Within GGA-PBE, H-phase Ti2AlC (9 GPa) is found to have a volume change of -5.632 %.
Within GGA-PBEsol, YInSnMoS8 [I-4m2] (at 4.5 GPa) is found to have a volume change of -6.159 %.